Calculated properties

Task: estimate the DFT-HSE06 result for BaGeB2Se6 (#1).
Answer: calculated bandgap energy 2.68 eV

Q: What does r²SCAN+rVV10 give for BiAtCl4 (#15)?
A: The calculated bandgap energy is 2.22 eV.

Task: estimate the DFT-HSE06 result for NiCrTeO6 (#163).
Answer: calculated bandgap energy 1.55 eV

Task: estimate the DFT-HSE06 result for In2AsP (I-42d).
Answer: calculated bandgap energy 0.91 eV

Q: What does r²SCAN+U give for VPO4 (Cc)?
A: The calculated bandgap energy is 1.92 eV.

Task: estimate the DFT-HSE06 result for cadmium cobalt neptunium oxide (Cd2CoNpO6) (#14).
Answer: calculated bandgap energy 2.68 eV

Task: estimate the DFT-HSE06 result for Na2BiScO4 (P2/m).
Answer: calculated bandgap energy 3.17 eV

Task: estimate the DFT-HSE06 result for tin molybdenum oxide (Sn2MoO6) (#150).
Answer: calculated bandgap energy 1.47 eV

Task: estimate the DFT-r2SCAN result for rubidium strontium lead fluoride (Rb3SrPb2F9) (#164).
Answer: calculated bandgap energy 4.19 eV

Task: estimate the r²SCAN+rVV10 result for ordered Rb0.5Li1.5NpS3 (#12).
Answer: calculated bandgap energy 0.91 eV

Task: estimate the DFT-HSE06 result for strontium calcium iridium oxide (Sr3CaIr2O9) (#14).
Answer: calculated bandgap energy 0.54 eV

Experiment gives ZnGeAs2 (I-42d) a band gap of 1.15 eV.
Task: estimate the DFT-HSE06 result for chalcopyrite ZnGeAs2 (#122).
Answer: calculated bandgap energy 1.04 eV

Q: What does DFT-HSE06 give for zirconium niobium sulfide (Zr3NbS8) (#166)?
A: The calculated bandgap energy is 0.00 eV.

Q: What does DFT-HSE06 give for lanthanum molybdenum nitride (LaMoN3) (#11)?
A: The calculated bandgap energy is 2.33 eV.

Task: estimate the DFT-r2SCAN result for LiZrPdGa intermetallic (#216).
Answer: calculated bandgap energy 0.95 eV

Q: What does DFT-HSE06 give for iron palladium telluride (FePdTe4) (#10)?
A: The calculated bandgap energy is 0.00 eV.